Computed values

* Cd2SSe2TeZn2 (space group Amm2, no. 38): optB86b-vdW (remark: doubtful: it includes the strain energy of another functional's geometry) heat of formation -0.6 eV/atom